At the DFT (r2SCAN) level, Co-doped Σ5 (210)[001] symmetric tilt grain boundary of bcc Nb (1 solute atom per 0.98 nm²) (remark: only its sign was checked against measurements; the two sides sheared, so it depends on the coverage) shows a Rice-Wang change in the work of separation per solute atom (negative if embrittling) (solute left where the cleavage finds it) of 0.63 eV and a change in the work of separation per area (solute left where the cleavage finds it) of 0.10 J/m².

At the DFT (r2SCAN) level, In2 Sr1 in P6₃/mmc (at the r2SCAN equilibrium geometry) shows a ballistic conductance per area (across the (0001) plane) of 0.0447 ×10¹⁵ S/m², a ballistic conductance per area (across the (10-10) plane) of 0.0780 ×10¹⁵ S/m², a ballistic conductance per area (across the (11-20) plane) of 0.0786 ×10¹⁵ S/m² and a ballistic conductance per area (across the (10-11) plane) of 0.0725 ×10¹⁵ S/m².

According to ωB97M-V//ωB97X-D3(BJ), gaseous HfI(NMe2)2 (name: bis(dimethylamido)iodohafnium) has a Hf 5d share of the orbital emptied by vertical ionization of 63 %, a Hf 6s share of the orbital emptied by vertical ionization of 30 %, a share of the orbital emptied by vertical ionization that lies outside the free atoms' occupied shells of 5 % and a root-mean-square radius of the orbital emptied by vertical ionization of 1.7 Å.

According to r²SCAN ΔSCF, an added C atom (bonded to 1 Ti at 1.88 Å and 3 Hf at 2.22 to 2.38 Å; 2.2 Å into the monoclinic HfO2(010) from the electrode's outer plane) at C on O's site (2.2 Å into the monoclinic HfO2(010) from the electrode's outer plane) in a stack of monoclinic HfO2(010) between TiN(001) electrodes with 3.7 more O per nm² (remark: atoms' shifts narrowly missed their lab check; one small model of the interface; the oxide's binding energies are probably too high) has a core-level C 1s binding energy (from the Fermi level, calibrated to one measured line) of 280.97 eV.

At the HSE06 on r²SCAN+rVV10 geometries level, Mg in place of Ga at the 180° domain wall on (10-10) in wurtzite GaN (the zigzag inversion boundary IDB*, charge -1, one defect per 197 Å² of wall) (remark: not checked against measurements; uncorrected for its images' field, which can attract the wall) shows a binding energy to the wall (positive if they attract) of 0.094 eV and a size of its energy difference between the two domains of 0.000 eV.

According to ωB97M-V/SMD//B3LYP-D4 with no outer waters, the conversion of [Sb(OH)₃] to [Sb(C₅H₇O₂)(OH)₂] in water with uptake of C₅H₈O₂ and release of H₂O (ligand, in any protonation state: acetylacetonate) (remark: not checked against measurements, and ωB97M-V/SMD's mean absolute error on binding constants is 8.1 log units) has a log10 of the equilibrium constant at 25 °C of -3.4 and a standard Gibbs energy of reaction at 25 °C of 19.5 kJ/mol.

According to DFT (r2SCAN), an O atom (bonded to 3 Ga at 1.86 to 2.10 Å) in a-In-Ga-O (cation ratio In:Ga = 1:5) (defect-free quenched configuration #2) (remark: such values missed their lab check; a learned potential made the glass) has a quadrupole coupling C_Q of ¹⁷O of 5.35 MHz and a field-gradient asymmetry η of 0.69.

According to r²SCAN on r²SCAN+rVV10 geometries, an N atom (in C8H25N4Sn; bonded to 2 C and Sn; accepting an H bond from O) of reacted Sn(NMe2)4 (turned into C8H25N4Sn (with H from the slab, on Hf and O)) on amorphous HfO₂ with a surface OH density of 6.7 nm⁻² (θ = 0.84 nm⁻²) (remark: one small patch, and a learned potential made the glass; other products may be lower) has a Bader charge of N (ground state) of -1.25 e, a Bader charge of N (with the core hole, counting its charge) of -1.19 e and an adsorbate's gain of Bader electrons with the core hole (which overstates the charge transfer) of 0.16.

At the r²SCAN+rVV10 level, a free-standing (111) film of 5 cation layers cut from polar orthorhombic (Pca21) ZrO2 (polar axis c, with 1 × (O replaced by N on the positive face and O replaced by F on the negative face) per 46 Å² cell) (remark: the same calculation in HSE06 missed its lab check; the k-mesh can miss a band edge) shows an ionisation energy (from the bulk band edge, polarization's positive face) of 6.85 eV and an ionisation energy (from the bulk band edge, polarization's negative face) of 7.16 eV.

At the harmonic transition-state theory on optB88-vdW//rev-vdW-DF2 level, the reaction MoH2Cp2* → MoH2(Cp)* + (Cp)* on Mo(321) (remark: the same calculation in rev-vdW-DF2 missed its lab check on barriers; the saddle has no imaginary mode on a rigid slab; it probably has a faster way to split) shows a log10 of the forward rate constant in s⁻¹ (200 °C) of 12.8, a log10 of the forward rate constant in s⁻¹ (300 °C) of 12.8, a log10 of the forward rate constant in s⁻¹ (400 °C) of 12.7, a log10 of the backward rate constant in s⁻¹ (300 °C, per site at unit coverages) of -0.6 and a log10 of the reaction probability per collision from the gas (300 °C) of 0.0.

At the DD-r²SCAN level, an O–N defect pair (O_C–N_C) in 4H-SiC in P6₃mc (minimum-energy configuration at every charge state) (remark: not checked against measurements) shows a lowest principal value of the elastic dipole (positive if it expands the crystal) (charge +1, Fermi level at the valence band top) of -15.4 eV, a middle principal value of the elastic dipole (positive if it expands the crystal) (charge +1, Fermi level at the valence band top) of -3.9 eV and a highest principal value of the elastic dipole (positive if it expands the crystal) (charge +1, Fermi level at the valence band top) of 22.4 eV.

At the binary-encounter-Bethe (BEB) theory on Hartree-Fock orbitals with an ωB97M-V threshold level, gaseous Si(OH) (name: hydroxosilicon) (remark: not checked against measurements) shows a total electron-impact ionization cross section at 8 eV of 0.315 Å², a total electron-impact ionization cross section at 10 eV of 0.809 Å², a total electron-impact ionization cross section at 12 eV of 1.27 Å², a total electron-impact ionization cross section at 15 eV of 2.02 Å², a total electron-impact ionization cross section at 20 eV of 3.18 Å² and a total electron-impact ionization cross section at 30 eV of 4.64 Å².

At the DFT (r2SCAN) level, Cl interstitial in 3:1:1 (In:Ga:Zn) amorphous In-Ga-Zn oxide (at a site where it rests at charge -1 as a chloride ion, with Cl bonded to In at 2.56 Å, Zn at 2.85 Å, In at 2.93 Å, Fermi level at the conduction band minimum, against ½Cl2) (remark: a learned potential made the glass; not checked against measurements; one site in one model; includes a lasting rearrangement of the glass) shows a formation energy (charge -1) of -0.45 eV.

At the HSE06 on r²SCAN geometries level, a Ga atom (bonded to 4 O at 1.84 to 1.91 Å) in a-In-Ga-O (cation ratio In:Ga = 2:1) (defect-free quenched configuration #1) (remark: such values missed their lab check; a learned potential made the glass) shows a quadrupole coupling C_Q of ⁷¹Ga of 19.0 MHz.

At the r²SCAN+rVV10 level, polar orthorhombic (Pca21) HfO2 with V on 3.12% of the cation sites and N on 1.56% of the anion sites (stress-free, one quasi-random Hf31VO63N cell, uniform polarization reversal through the tetragonal structure) (remark: the tetragonal structure is distorted) shows a mean travel of the anions relative to the cations of 0.550 Å and an effective charge of an anion over its travel of -1.94 e.

At the r²SCAN+rVV10 level, the reaction HCl(g) → Cl(surface) + 1/2 H2(g) on Cl-covered Ag(111) at a coverage of 4.6 Cl atoms/nm², starting from the clean surface (0.86 nm² supercell) (remark: this method missed its lab check) shows a mean reaction energy (from zero up to this coverage) of -1.07 eV.

According to DFT (r2SCAN), a Zn atom (bonded to 4 O; 2.53 Å from the defect) at interstitial H (charge -1; as a hydroxyl; nearest metals In at 2.4 Å, Zn at 2.5 Å, Ga at 2.6 Å, Zn at 2.9 Å and In at 3.0 Å) in amorphous InGaZnO₄ (a-InGaZnO₄) (remark: such values missed their lab check; a learned potential made the glass; the structure isn't a minimum in HSE06; it may ionize in a larger cell; metals trap two of the electrons, and in HSE06 such forms are almost never as stable as charge +1) has a quadrupole coupling C_Q of ⁶⁷Zn of 21.2 MHz and a field-gradient asymmetry η of 0.39.

According to optB88-vdW//rev-vdW-DF2, CH₂NH* → CHNH* + H* on Si/Ti-terminated Ti₅Si₃(0001) (remark: not checked against measurements; the program warned about an electronic state) has a reaction energy (each species adsorbed separately) of -1.51 eV.

According to scalar-relativistic r²SCAN, a neutral Al atom interacting with a neutral Hg atom in vacuum (projectile: Hg, target: Al at rest, energy: lab frame, scattering: classical, potential: repulsive part, state: lowest found) (remark: not checked against measurements) has a nuclear stopping cross section (at 843 eV) of 721 eV Å², a nuclear stopping cross section (at 2530 eV) of 1330 eV Å², a nuclear stopping cross section (at 8434 eV) of 2290 eV Å² and a nuclear stopping cross section (at 25303 eV) of 3450 eV Å².

According to r²SCAN + a Boltzmann size-effect model, phi-AgIn2 in I4/mcm ((001) top surface, current in that plane and perpendicular to [100], single crystal with fully diffuse surfaces) (remark: not checked against measurements; its bulk resistivity comes from a calculation that missed its lab check) has a thin-film resistivity at 295 K (5 nm thick) of 24.9 μΩ cm, a thin-film resistivity at 295 K (10 nm thick) of 18.3 μΩ cm and a thin-film resistivity at 295 K (20 nm thick) of 15.2 μΩ cm.

According to rev-vdW-DF2//r²SCAN+rVV10, butyl(dimethylamino)dimethylsilane adsorbed on bare Ru(0001) (1.01 nm² cell) (remark: this method missed its lab check on desorption; crowded by its periodic images) has a molecular adsorption energy (negative if bound) of -1.41 eV.

According to PBE0-D3(BJ)//ωB97X-D3(BJ), the gas-phase dissociative ionization e⁻ + ZrCpBr3 → ZrBr3 + Cp⁺ + 2 e⁻ (remark: not checked against measurements) has a thermochemical threshold energy at 0 K of 12.46 eV.

At the r²SCAN+rVV10//rev-vdW-DF2 level, the dissociation step *Ti(NH₃)Cl → *TiCl + *NH₃ on the (100) facet of TiN terminated by both N and Ti (remark: the same calculation in rev-vdW-DF2 missed its lab check) shows an activation barrier from the adsorbed reactant of 0.44 eV.

At the rev-vdW-DF2 level, the reaction Ta(NH2)Cl2* → Ta(NH)Cl2* + H* on N-terminated ε-TaN(10-11) (remark: this method puts whole depositions too far uphill) shows a reaction energy (each species adsorbed separately) of -1.39 eV.